Calculations on triiron aluminide [Pm-3m] (at 12 GPa) with MEAM (force field) yield an enthalpy relative to the Fm-3m structure of 51.91 meV/atom.